r²SCAN+rVV10 run on NaLiTlCl3 [P21/m] finished: average Bader charge of Na = 0.88 e, average Bader charge of Li = 0.89 e, average Bader charge of Tl = 0.75 e, average Bader charge of Cl = -0.84 e
r²SCAN run on Mo3ThK2O12 [C2/c] finished: bulk modulus B_0 = 39 GPa
r²SCAN shifted to the HSE06 gap run on Bi2TmO4Br [P4/mmm] (remark: 4f levels left out) finished: calculated absorption onset relative to the band gap = 0.70 eV, energy at which direct absorption first reaches 10 per micrometre = 4.36 eV, absorption coefficient at 589 nm from direct transitions = 0.00 per μm, ideal PCE at 0.5 μm absorber thickness (direct transitions only) = 3.2 %
r²SCAN run on NpO5As [C2/c] finished: average Bader volume of Np = 15.5 Å3, average Bader volume of As = 7.9 Å3, average Bader volume of O = 17.7 Å3
r²SCAN run on AlInMg3 [Pnma] finished: g(E_F) = 0.36 per eV per atom
r²SCAN+U+rVV10 shifted to the HSE06 gap run on MnH10C8O12 [P-1] finished: energy at which direct absorption first reaches 1 per micrometre = 4.12 eV, calculated absorption onset relative to the band gap = 0.26 eV, energy at which direct absorption first reaches 10 per micrometre = 4.44 eV, absorption coefficient at 589 nm from direct transitions = 0.00 per μm, ideal PCE at 0.5 μm absorber thickness (direct transitions only) = 0.0 %
r²SCAN+U+rVV10 run on Na2Mn2(C2O4)3·2H2O [P21/c] finished: convex hull distance ΔE_hull = 83 meV per atom, crystal density = 2.36 g/cm³
r²SCAN run on GaEuLiF6 [P-31c] finished: calculated E_g (direct) = 0.20 eV
HSE06 run on Ti2CaBaO6 [Amm2] finished: calculated bandgap = 3.66 eV
r²SCAN shifted to the HSE06 gap run on Sm2As4O9 [P-1] finished: long-wavelength refractive index = 1.94, electronic dielectric constant = 3.77, refractive index at 589 nm = 1.98, long-wavelength refractive-index anisotropy = 0.064, Δn at 589 nm = 0.070, Abbe number (ν_d) = 31
r²SCAN+U run on BaMnMoO6 [P312] finished: number of 5p electrons per barium atom in filled states = 5.9, barycentre of the filled part of the Ba 5p band referenced to the valence band edge E_v = -10.20 eV, number of 3d electrons per manganese atom in filled states = 4.8, barycentre of the filled part of the Mn 3d band referenced to the valence band edge E_v = -3.60 eV, number of 4d electrons per molybdenum atom in filled states = 3.2, barycentre of the filled part of the Mo 4d band referenced to the valence band edge E_v = -4.26 eV
r²SCAN run on GaAgZr [P-62m] finished: minimum Ag–Ga interatomic distance = 2.62 angstrom, minimum Zr–Ga interatomic distance = 2.87 angstrom
r²SCAN run on Zn4Y8Ba5O21 [I4/m] finished: r²SCAN bandgap excluding SOC = 3.86 eV
r²SCAN run on YCo2P2 [P-3m1] finished: g(E_F) = 0.61 per eV per atom
r²SCAN run on PbSr2F6 [Immm] finished: convex hull distance ΔE_hull = 0.0 meV per atom, E_coh = 4.98 eV/atom, crystal density = 5.53 g/cm³, SOC-corrected formation energy = -3.638 eV/atom
r²SCAN run on Sn3Ni4Ca2Ge [P-4m2] finished: average Bader charge of Ca = 1.41 e, average Bader charge of Ni = -0.54 e, average Bader charge of Sn = -0.11 e, average Bader charge of Ge = -0.32 e